DFT-r2SCAN predicts that Zr6Ta2C7 (space group Fm-3m) has a G of 163 GPa and an elastic modulus of 397 GPa.
r2SCAN0 gives Sr16Zr7TeO32 (space group P1) a magnetic moment of 0.00 μB per atom.